Calculated properties

Within optB88-vdW//rev-vdW-DF2, Al(CH3CH(CH2)CH3) adsorbed on Al-terminated RuAl(100) (remark: the same calculation in rev-vdW-DF2 missed its lab check) is found to have a formation energy relative to Al(s), CH4(g) and H2(g) of 2.75 eV.

Within LAK, Sc3MgRu2 (space group No. 123) (crystal structure from r2SCAN) is found to have a ⟨vF⟩ of 5.41 ×10⁵ m/s.

a free-standing HfO2 slab (parent phase: monoclinic P21/c, orientation: (001), cation layers: 6) (2 NH3 adsorbed on each surface per 26 Å² cell) was studied in one-shot HSE06 on r2SCAN+rVV10 orbitals and geometries (remark: not checked against measurements; sensitive to the arrangement of H; the k-mesh can miss a band edge), where its ionization energy averaged over both surfaces equals 5.05 eV.

the gas-phase dissociation PBr2⁺ → PBr + Br⁺ was studied in ωB97M-V//ωB97X-D3(BJ) (remark: not checked against measurements), where its dissociation energy (T = 0 K) equals 6.01 eV.

the AbC/AcB structure of antiparallel (AP) bilayer PtS2 (at 1 GPa vertical pressure, sites listed from the bottom up, capitals for anions) was studied in rev-vdW-DF2 (remark: not checked against measurements; sensitive to the choice of valence shells), where its interlayer gap Δz between the interfacial atomic planes equals 2.671 Å.

Within optB88-vdW//rev-vdW-DF2, NH3* + O* → NH2* + OH* on Ru(0001) (7.9 O/nm² precoverage) (A = 1.02 nm²) (remark: the same calculation in rev-vdW-DF2 missed its lab check on clean surfaces' barriers; a lower minimum lies just before the saddle; no saddle was found on the path) is found to have an E_max(proposed path) − ΣE(separately adsorbed reactants) of 1.15 eV.

Within ωB97X-D3(BJ), the transition state of the gas-phase protolysis Ni(CH2CHCH2)Cp + CH3OH → Ni(CH2CHCH2)(CH3O) + CpH (on the singlet surface) is found to have a magnitude of the imaginary wavenumber of 880 cm-1 and a Hirshfeld partial charge summed over the first reactant's atoms of 0.12 e.

a substitutional Si impurity at a lattice site 4.1 Å beneath the (111) surface of Cu was studied in RPBE on rescaled rev-vdW-DF2 geometries (remark: the same calculation in rev-vdW-DF2 missed its lab check on pure metals), where its E_sub (Si replacing Cu, solid Si and Cu as references) equals -0.23 eV.